Formula & Symmetry & System & Theory & Remark & Substitution energy [eV] \\
\hline
VCoNi$_{3}$Si$_{7}$ & #38 & substitutional antimony impurity at the silicon site ($\mathrm{Sb_{Si}}$) (site 3 of 5), 1 in every 14 substituted & GGA-PBEsol & - & 1.8 \\
Sr$_{2}$Pt$_{3}$GaSi$_{4}$ & #21 & substitutional germanium impurity at the silicon site ($\mathrm{Ge_{Si}}$) (site 1 of 3), 1 in every 12 substituted & DFT-LDA & doubtful: it includes the strain energy of another functional's geometry & 0.4 \\